amorphous InGaZnO₄ (a-InGaZnO₄), Ga atom (bonded to 4 O at 1.80 to 1.91 Å), quenched structure 8, no defects | r2SCAN with semicore states (remark: such values missed their lab check; a learned potential made the glass; the sign means little, as η is near 1) | C_Q(⁷¹Ga): -17.1 MHz